DFT results

Within DFT (PBE), the (010) surface of Cd2SiO4 (Pbam) (14.6 Å film) is found to have a calculated min. direct gap of 0.513 eV.
A (010)-oriented surface of CuAl₃ (C2/m) (6.9-Å-thick slab) was studied in DFT (PBEsol) (remark: doubtful), where its mean density of states in a window of roughly ±0.2 eV centred on EF equals 0.412 states/eV per atom.
A (111)-oriented surface of α-AuTi₃ (11.6-Å-thick slab) was studied in r2SCAN meta-GGA, where its surface formation energy equals 1.97 J/m².
Within r²SCAN+D3(BJ), Sn₃S₂Se₄ (Cm) is found to have a lattice parameter a of 13.91 angstrom, a unit cell dimension b of 3.772 angstrom, a lattice constant c of 8.970 angstrom, a ρ of 5.387 g/cm³, a mean nearest-neighbor separation of 2.640 angstrom and a β (conventional cell) of 105.3 °.
The (110) surface of TiTaRu2 (Fm-3m) (6.6 Å film) was studied in DFT (PBE), where its E_vac − EF equals 4.53 eV.
Within r2SCAN meta-GGA, a (010)-oriented surface of InGa₂As₃ (Imm2) (18.7-Å-thick slab) is found to have a calculated min. direct gap of 0.930 eV.
Within DFT (PBE), a neutral N vacancy (site 2 of 8) in GeSi5N8 (Pm) (28-atom cell) (remark: doubtful) is found to have a calculated maximum gap around the Fermi energy of 1.431 eV.
A (010)-oriented surface of ordered Sn₀.₅Ge₀.₅S (Cm) (7.7-Å-thick slab) was studied in DFT-LDA, where its surface formation energy equals 0.34 J/m².
A 2D sheet of TaSnS₄ (P2/m) (1L) was studied in PBE+D3(BJ), where its E_vac − EF equals 5.50 eV.
Within LAK, a neutral C self-interstitial (Cᵢ) in NbMoAlC (P6̄m2) (32-atom supercell, elemental reference states) (remark: doubtful: it includes the strain energy of another functional's geometry) is found to have a formation energy of 0.92 eV.
Within DFT (PBEsol), a (010)-oriented surface of ordered NbAs₀.₅P₀.₅ (Imm2) (6.9-Å-thick slab) (remark: doubtful: it includes the strain energy of another functional's geometry) is found to have a surface formation energy of 2.61 J/m².
Within DFT (PBE), a (001)-oriented surface of Nb₂W₅ (C2/m) (15.7-Å-thick slab) is found to have a mean density of states in a window of roughly ±0.2 eV centred on EF of 0.657 states/eV per atom.
In-site Bi (BiIn) in La₃InN (P4/mmm) (biaxial ε∥ = -1.2% on (001), 25% Bi) was studied in DFT (PBEsol), where its mean density of states in a window of roughly ±0.4 eV centred on EF equals 0.561 states/eV per atom.
Within r²SCAN+rVV10, HfSn₄S₁₀ (C2/m) (remark: doubtful: it includes the strain energy of another functional's geometry) is found to have a formation energy of -0.83 eV atom⁻¹.
The (010) surface of Mg5ZnO6 (Cmmm) (6.3 Å film) was studied in MACE-MPA-0+D3(BJ) (machine-learned potential), where its surface formation energy equals 1.23 J/m².
Co-site Fe (FeCo) in Co₂NiSi₆ (P3̄m1) (dopant: Fe, 25%) was studied in r2SCAN meta-GGA, where its lattice parameter a equals 3.762 angstrom, its lattice constant c equals 9.271 angstrom, its mean distance between the dopant and its 8 nearest neighbours equals 2.301 angstrom and its change in average atomic volume equals 0.314 %.
Within DFT-LDA, a (112̄0)-oriented surface of MgBi (P6̄m2) (7.3-Å-thick slab) (remark: doubtful: it includes the strain energy of another functional's geometry) is found to have a surface formation energy of 0.48 J/m².
Within r2SCAN meta-GGA, Nb substituting for Sn in Sr3Sn2O7 (Cmcm) (1 in 4) is found to have a lattice parameter a of 20.47 angstrom, a unit cell dimension b of 5.837 angstrom, a lattice constant c of 5.751 angstrom, a mean distance between the dopant and its 6 nearest neighbours of 2.044 angstrom and a change in average atomic volume of 0.306 %.
A (110)-oriented surface of cubic aluminium nitride (F4̄3m) (6.2-Å-thick slab) was studied in PBE+D3, where its surface formation energy equals 2.73 J/m².
Within MEAM (force field), a (101)-oriented surface of FeMn (P4/mmm) (11.9-Å-thick slab) is found to have a surface formation energy of 1.65 J/m².
Within LAK, a neutral Si interstitial in GeSi3 (Pmn21) (under +1.5% of biaxial strain in the (001) plane, 32-atom cell, Si-rich) (remark: doubtful: it includes the strain energy of another functional's geometry) is found to have a formation energy of 4.98 eV.
Within DFT (PBEsol), Ga-site Si (SiGa) in a sheet of ordered Ga₀.₅Al₀.₅Te (biaxially strained in plane by -0.8%, doped at 1 in 9) (remark: doubtful) is found to have a net spin magnetization integrated over the cell of 0.999 Bohr magnetons.
Within DFT (PBEsol), a (112̄0)-oriented surface of CoCu (P6̄m2) (12.3-Å-thick slab) is found to have a mean density of states in a window of roughly ±0.2 eV centred on EF of 1.110 states/eV per atom, a degree of spin polarisation around EF of -66.70 % and a maximum atom-resolved spin moment of 1.814 Bohr magnetons.
Within WC, a (100)-oriented surface of diiron arsenide (P4/nmm) (8.9-Å-thick slab) is found to have a net magnetic moment μ of 1.25 μB/atom.
NbWMo₂Ru₂Al₂ (P4̄m2) was studied in DFT (PBE), where its mean density of states in a window of roughly ±0.4 eV centred on EF equals 0.883 states/eV per atom.
Pt₃Te₅Se (R3) was studied in PBE+D3(BJ), where its ΔE_mix vs. P3̄m1 PtSe₂ and P3̄m1 PtTe₂ equals 8.593 meV per atom.
A neutral Ga monovacancy (VGa) in Ca₂GaSn (Amm2) (28-atom supercell, elemental reference states) was studied in DFT (PBEsol), where its formation energy equals 1.38 eV.
Within rev-vdW-DF2, Sb-site Pb (PbSb) (3-fold site) in diantimony trisulfide (C2/m) (1 of 12 replaced) is found to have a calculated maximum gap around the Fermi energy of 0.682 eV and a calculated electronic gap between occupied and empty levels of 0.000 eV. Measurements on undoped Sb2S3 (antimonite, Pnma) find a band gap of 1.7 eV.
The (010) surface of Ta2O5 (Cmmm) (6.5 Å film) was studied in HSE06@PBE, where its VBM depth below vacuum equals 6.82 eV.
Within DFT (PBE), a (100)-oriented surface of LaMnFeGe₂ (I4̄m2) (4.1-Å-thick slab) is found to have a mean nearest-neighbor separation of 2.501 angstrom, a distance between the top and bottom atomic planes of the slab of 3.057 angstrom and a minimum nearest-neighbour distance of 2.363 angstrom.
Sr2TiSnO6 (I4/m) was studied in RPBE, where its calculated electronic band gap equals 3.16 eV.
Within DFT-LDA, a (0001)-oriented surface of D019 Ni₃Sn (8.4-Å-thick slab) is found to have an E_vac − EF of 4.87 eV.